praseodymium indate (space group Pnma, no. 62)
functional: r2SCAN meta-GGA
dimensionless Fröhlich coupling strength for electrons: 1.74
polaron binding energy for electrons: 105 meV
m*_pol (electron): 0.57 m_0
αh: 3.12
polaron binding energy for holes: 191 meV
m* (hole polaron): 2.5 m_0

MgCd2S3 (space group Cmc21, no. 36)
functional: r2SCAN meta-GGA
dimensionless Fröhlich coupling strength for electrons: 0.752
polaron binding energy for electrons: 30 meV
m*_pol (electron): 0.25 m_0
αh: 1.80
polaron binding energy for holes: 72 meV
m* (hole polaron): 2.1 m_0

AgInSeS (space group Cc)
functional: r2SCAN+rVV10 and r2SCAN
dimensionless Fröhlich coupling strength for electrons: 0.289
polaron binding energy for electrons: 7.8 meV
m*_pol (electron): 0.10 m_0
αh: 0.607
polaron binding energy for holes: 17 meV
average longitudinal optical (LO) phonon energy: 27 meV

SrAlSiN3 (space group P21, no. 4)
functional: r2SCAN meta-GGA
dimensionless Fröhlich coupling strength for electrons: 1.71
polaron binding energy for electrons: 124 meV
m*_pol (electron): 1.0 m_0
αh: 2.12
polaron binding energy for holes: 156 meV
m* (hole polaron): 1.7 m_0

SrSnF4 (space group P4/nmm)
functional: r2SCAN+rVV10 and r2SCAN
dimensionless Fröhlich coupling strength for electrons: 4.95
polaron binding energy for electrons: 217 meV
αh: 9.08
average longitudinal optical (LO) phonon energy: 41 meV

quartz-type boron phosphate (space group P3121, no. 152)
functional: r2SCAN meta-GGA
dimensionless Fröhlich coupling strength for electrons: 1.50
polaron binding energy for electrons: 202 meV
m*_pol (electron): 0.74 m_0
αh: 4.14
average longitudinal optical (LO) phonon energy: 132 meV

RhPS (space group Pca21, no. 29)
functional: r2SCAN meta-GGA
dimensionless Fröhlich coupling strength for electrons: 0.122
polaron binding energy for electrons: 5.7 meV
m*_pol (electron): 0.49 m_0
average longitudinal optical (LO) phonon energy: 47 meV

ordered In0.5Al0.5BO3 (space group R-3, no. 148)
functional: r2SCAN meta-GGA
dimensionless Fröhlich coupling strength for electrons: 2.11
polaron binding energy for electrons: 173 meV
m*_pol (electron): 0.96 m_0
αh: 4.94
polaron binding energy for holes: 424 meV
average longitudinal optical (LO) phonon energy: 80 meV